According to DFT (r2SCAN), HfNiSi$_2$ (space group P4/mmm) (in the unit cell of TiNiSi$_2$) has a density of electronic states g(E) within roughly 0.2 eV on either side of the Fermi level of 0.358 states/eV per atom, an avg. Fermi velocity v$_F$ of 5.852 10⁵ m/s and a maximum spin magnetic moment on a single atom of 0.000 Bohr magnetons.
According to SevenNet-l3i5 (machine-learned potential), LaTi2BiO6 (space group R32) has a formation energy per atom of -2.63 eV/atom.